r²SCAN+rVV10 predicts that an antipolar Pbca Hf0.5Zr0.5O2 (210) slab in vacuum (8 cation layers) (indexed using lattice parameters 10.0, 5.2 and 5.1 Å, alternating planes of hafnium and zirconium, uptake of 3 H2O per 73 Å² cell on each face) (remark: not checked against measurements; sensitive to the arrangement of H) has a bulk-referenced out-of-plane strain between cation planes 1 and 2 (labeled from the higher-vacuum-level side) of -2.7 %, a bulk-referenced out-of-plane strain between cation planes 2 and 3 (labeled from the higher-vacuum-level side) of 1.1 %, a bulk-referenced out-of-plane strain between cation planes 3 and 4 (labeled from the higher-vacuum-level side) of -0.6 %, a bulk-referenced out-of-plane strain between cation planes 4 and 5 (labeled from the higher-vacuum-level side) of 0.5 %, a bulk-referenced out-of-plane strain between cation planes 5 and 6 (labeled from the higher-vacuum-level side) of -0.6 % and a bulk-referenced out-of-plane strain between cation planes 6 and 7 (labeled from the higher-vacuum-level side) of 1.1 %.